Simulation summary

DFT-r2SCAN predicts that a V<sub>O</sub><sup>0</sup> center in monoclinic Ac5 O12 Rh2 (C2/m, monoclinic) (O-rich) has a defect formation enthalpy ΔH<sub>f</sub> of 2.55 eV.

r2SCANh gives a neutral Ru vacancy in RuBe2H6 (R-3) (Ru-rich) a defect formation enthalpy ΔH<sub>f</sub> of 2.54 eV.

DFT-r2SCAN gives a neutral N vacancy in RbB4CN3 (P-62m) (N-rich) a defect formation enthalpy ΔH<sub>f</sub> of 6.83 eV.

DFT-r2SCAN predicts that a neutral Sc vacancy in Sc3CoSi2 (Pnma) (Sc-rich) has a defect formation enthalpy ΔH<sub>f</sub> of 2.44 eV.

DFT-r2SCAN predicts that a V<sub>Cd</sub><sup>0</sup> center in monoclinic Cd3 O2 S1 (Cc, monoclinic) (Cd-rich) has a defect formation enthalpy ΔH<sub>f</sub> of 3.55 eV.

DFT-r2SCAN predicts that a neutral Zn vacancy in Zn2SiS4 (I-42m) (Zn-rich) has a defect formation enthalpy ΔH<sub>f</sub> of 4.50 eV.

DFT-r2SCAN predicts that a V<sub>Ta</sub><sup>0</sup> center in orthorhombic N3 Ta1 Zn2 (Cmc2<sub>1</sub>, orthorhombic) (Ta-rich) has a defect formation enthalpy ΔH<sub>f</sub> of 8.13 eV.

r2SCAN+U predicts that a neutral O vacancy in KLiMnAs2O6 (P21) (O-rich) has a defect formation enthalpy ΔH<sub>f</sub> of 2.54 eV.

DFT-r2SCAN gives a V<sub>O</sub><sup>0</sup> center in rhombohedral Ag1 O3 Tc1 (R-3c, rhombohedral) (O-rich) a defect formation enthalpy ΔH<sub>f</sub> of 2.91 eV.

DFT-r2SCAN predicts that a V<sub>Pt</sub><sup>0</sup> center in rhombohedral Al1 Pt1 Ru1 Sb1 Ta2 (R3m, rhombohedral) (Pt-rich) has a defect formation enthalpy ΔH<sub>f</sub> of 5.24 eV.

DFT-r2SCAN predicts that a V<sub>Nd</sub><sup>0</sup> center in triclinic C2 Nd28 O41 (P-1, triclinic) (Nd-rich) has a defect formation enthalpy ΔH<sub>f</sub> of 6.97 eV.

DFT-r2SCAN gives a neutral Mg vacancy in MgNiPt2 (P4/mmm) (Mg-rich) a defect formation enthalpy ΔH<sub>f</sub> of 2.98 eV.

DFT-r2SCAN gives a neutral N vacancy in Hf2ON2 (Ibca) (N-rich) a defect formation enthalpy ΔH<sub>f</sub> of 4.41 eV.

DFT-r2SCAN gives a V<sub>S</sub><sup>0</sup> center in orthorhombic Pd3 Rb2 S4 (Fmmm, orthorhombic) (S-rich) a defect formation enthalpy ΔH<sub>f</sub> of 2.16 eV.

DFT-r2SCAN gives a neutral O vacancy in KBaTi4Si8O24 (C2/m) (O-rich) a defect formation enthalpy ΔH<sub>f</sub> of 4.26 eV.

r2SCAN+rVV10 predicts that a V<sub>Te</sub><sup>0</sup> center in tetragonal Ba4 Si1 Te2 (I-42d, tetragonal) (Te-rich) has a defect formation enthalpy ΔH<sub>f</sub> of 4.57 eV.

DFT-r2SCAN predicts that a V<sub>Si</sub><sup>0</sup> center in monoclinic Be1 Cs1 H5 Si1 (C2/m, monoclinic) (Si-rich) has a defect formation enthalpy ΔH<sub>f</sub> of 0.13 eV.

r2SCANh gives a V<sub>Cd</sub><sup>0</sup> center in orthorhombic Br1 Cd2 P1 S2 Zn2 (P222<sub>1</sub>, orthorhombic) (Cd-rich) a defect formation enthalpy ΔH<sub>f</sub> of 2.25 eV.

DFT-r2SCAN predicts that a V<sub>N</sub><sup>0</sup> center in trigonal Hf3 Li8 N8 Ti1 (P3m1, trigonal) (N-rich) has a defect formation enthalpy ΔH<sub>f</sub> of 3.97 eV.

DFT-r2SCAN predicts that a neutral N vacancy in Li2TiN2 (Pmma) (N-rich) has a defect formation enthalpy ΔH<sub>f</sub> of 4.28 eV.

DFT-HSE06 gives a V<sub>O</sub><sup>0</sup> center in hexagonal B1 Ga1 O3 (P6<sub>3</sub>22, hexagonal) (O-rich) a defect formation enthalpy ΔH<sub>f</sub> of 6.01 eV.

DFT-r2SCAN gives a neutral Ir vacancy in YIr3 (P63/mmc) (Ir-rich) a defect formation enthalpy ΔH<sub>f</sub> of 0.35 eV.

r2SCAN+rVV10 gives a V<sub>Zn</sub><sup>0</sup> center in rhombohedral Mg4 Se5 Zn1 (R3m, rhombohedral) (Zn-rich) a defect formation enthalpy ΔH<sub>f</sub> of 4.04 eV.

r2SCAN+rVV10 predicts that a neutral Te vacancy in Sr6Ca2As2Te5 (R-3m) (Te-rich) has a defect formation enthalpy ΔH<sub>f</sub> of 4.66 eV.